crystal  space group  functional  atomic volume [Å³ per atom]
trigonal Mg$_2$CaAsSb  P3m1, trigonal  vdW-DF  27.3